First-principles data

compound, functional, remark, result
BHF2* dissociation to BHF* + F* at the (321) surface of molybdenum, rev-vdW-DF2, this method missed its lab check, Ea from the adsorbed reactant 0.14 eV; ETS relative to the gas-phase reactant -1.05 eV
the gas-phase oxidative addition Ru(C6H6) + H2O → RuH(C6H6)(OH), ωB97X-D3(BJ), -, O–H interatomic distance for the bond undergoing reaction in the second reactant 0.96 Å; BO_Mayer(O–H) of the reacting bond in reactant 2 1.00; Hirshfeld charge on O in the second reactant -0.33 e